DFT results

Calculations on WTi (space group Cmmm) (-3% biaxial strain in (001), no Poisson relaxation) with PBEsol yield a min. optical phonon freq. at Γ (imag. as negative) of 163.3 cm⁻¹.
Calculations on ordered Sn$_{0.25}$Ge$_{0.5}$Si$_{0.25}$O$_{2}$ (space group Cmmm) (uniaxially strained by -1.5% along [100], zero transverse strain) with PBEsol yield a min. optical phonon freq. at Γ (imag. as negative) of 141.7 cm⁻¹, a direction-averaged optical dielectric constant of 4.183 and a direction-averaged n(0) of 2.045.
With PBE, we obtain for epsilon-FeSi (space group P213) a min. optical phonon freq. at Γ (imag. as negative) of 207.2 cm⁻¹.
Calculations on SrCaPCl (space group Pmmm) (on the lattice of SrCaPBr) with PET-MAD-S 1.6 (machine-learned potential) yield a min. optical phonon freq. at Γ (imag. as negative) of 60.06 cm⁻¹.
Calculations on thorium dodecaboride (ThB$_{12}$) (space group Fm-3m) (10 GPa) with PBEsol yield a min. optical phonon freq. at Γ (imag. as negative) of 267.4 cm⁻¹.
Calculations on Zn$_{7}$S$_{4}$Se$_{3}$ (space group R3m) with PET-OMAD-S+D3(BJ) (machine-learned potential) yield a min. optical phonon freq. at Γ (imag. as negative) of 30.35 cm⁻¹.
Calculations on MoSi2-type Hf2Cu (space group I4/mmm) with r²SCAN yield a min. optical phonon freq. at Γ (imag. as negative) of 126.7 cm⁻¹.
With PBE, we obtain for ZrSn3S8 (space group R-3m) (+1.6% uniaxial strain along [0001]) a min. optical phonon freq. at Γ (imag. as negative) of -31.75 cm⁻¹.
With PBE, we obtain for ordered InGa$_{0.5}$Al$_{0.5}$O$_{3}$ (space group P-6m2) (uniaxial strain ∥ [0001]: -1.6%) a min. optical phonon freq. at Γ (imag. as negative) of 86.97 cm⁻¹, a direction-averaged optical dielectric constant of 4.263 and a direction-averaged n(0) of 2.065.
Calculations on a freestanding sheet of bismuth (Bi) with PET-OMat-S (machine-learned potential) yield a min. optical phonon freq. at Γ (imag. as negative) of 113.5 cm⁻¹.
With PET-OMat-S (machine-learned potential), we obtain for AlSc$_{2}$N$_{3}$ (space group Immm) a min. optical phonon freq. at Γ (imag. as negative) of 24.56 cm⁻¹.
Calculations on ordered Mg$_{0.125}$Zn$_{0.875}$Se (space group Pm) with SevenNet-l3i5 (machine-learned potential) yield a min. optical phonon freq. at Γ (imag. as negative) of 36.32 cm⁻¹.
With GFN1-xTB (tight binding), we obtain for B20 CoSi (space group P213) (-1% biaxial strain in the (001) plane) a min. optical phonon freq. at Γ (imag. as negative) of 166.8 cm⁻¹.
Calculations on a freestanding sheet of antimony trisulfide (Sb$_{2}$S$_{3}$) with PET-OMat-S (machine-learned potential) yield a min. optical phonon freq. at Γ (imag. as negative) of 46.18 cm⁻¹.
With Stillinger-Weber (force field), we obtain for ordered Hg$_{0.5}$Zn$_{0.5}$S$_{0.5}$Te$_{0.5}$ (space group R3m) a min. optical phonon freq. at Γ (imag. as negative) of 66.00 cm⁻¹.
Calculations on La2Mn2O7 (space group Fd-3m) with SevenNet-l3i5 (machine-learned potential) yield a min. optical phonon freq. at Γ (imag. as negative) of 35.13 cm⁻¹.
With WC, we obtain for wurtzite AlP (space group P63mc) a min. optical phonon freq. at Γ (imag. as negative) of 98.55 cm⁻¹.
Calculations on Hg$_{2}$GaK (space group F-43m) (cell parameters taken from KIn$_{2}$Ga) with PBEsol yield a min. optical phonon freq. at Γ (imag. as negative) of 52.56 cm⁻¹.
With GFN1-xTB (tight binding), we obtain for MoW$_{2}$TaS$_{8}$ (space group P-6m2) a min. optical phonon freq. at Γ (imag. as negative) of 12.99 cm⁻¹.
Calculations on ordered BiSbS$_{1.5}$Te$_{1.5}$ (space group R3m) with LDA yield a min. optical phonon freq. at Γ (imag. as negative) of 21.33 cm⁻¹.
Calculations on MnP-type IrSi (space group Pnma) (+6.75% shear strain between [100] and [010]) with PBE yield a min. optical phonon freq. at Γ (imag. as negative) of 77.73 cm⁻¹.
With PBE, we obtain for 6H-ZnS (space group P63mc) a min. optical phonon freq. at Γ (imag. as negative) of 42.02 cm⁻¹ and a direction-averaged optical dielectric constant of 5.928. When ZnS (zincblende, F-43m) is measured, the electronic permittivity is 5.07.
Calculations on RuHfPb$_{2}$O$_{6}$ (space group C2/m) with MACE-MPA-0 (machine-learned potential) yield a min. optical phonon freq. at Γ (imag. as negative) of 36.97 cm⁻¹.
Calculations on SnTiPb$_{2}$O$_{6}$ (space group Fm-3m) with MACE-MPA-0+D3(BJ) (machine-learned potential) yield a min. optical phonon freq. at Γ (imag. as negative) of -147.3 cm⁻¹.
With AM05, we obtain for AuCu3-type Pb$_{3}$La a min. optical phonon freq. at Γ (imag. as negative) of 55.20 cm⁻¹.
With PBEsol, we obtain for B$_{4}$AsPN$_{2}$ (space group P-42m) a min. optical phonon freq. at Γ (imag. as negative) of 282.7 cm⁻¹.
With PET-MAD-S 1.6 (machine-learned potential), we obtain for In6N5As (space group Cm) a min. optical phonon freq. at Γ (imag. as negative) of 51.02 cm⁻¹.
Calculations on AuAgO$_{2}$ (space group P-3m1) with MACE-MPA-0 (machine-learned potential) yield a min. optical phonon freq. at Γ (imag. as negative) of -192.8 cm⁻¹.
With PBEsol, we obtain for Ta3VO10 (space group Pm) (+1.5% biaxial strain in the (100) plane, other dimensions held) a min. optical phonon freq. at Γ (imag. as negative) of -176.8 cm⁻¹.
Calculations on rock-salt titanium carbide (+2% isotropic strain within the (111) plane) with MEAM (force field) yield a min. optical phonon freq. at Γ (imag. as negative) of 683.6 cm⁻¹.
Calculations on cubic strontium titanate (space group Pm-3m) (+4.5% isotropic strain within the (001) plane) with rigid-ion Morse (force field) yield a min. optical phonon freq. at Γ (imag. as negative) of 144.3 cm⁻¹.
With PBEsol, we obtain for hexagonal cadmium sulfide (-2.4% isotropic strain within the (11-20) plane) a min. optical phonon freq. at Γ (imag. as negative) of 37.80 cm⁻¹.